Calculated properties

Calculations on WReSe4 (space group #187) with vdW-DF-cx (remark: doubtful: it includes the strain energy of another functional's geometry) yield a ΔE_f of -0.25 eV atom⁻¹.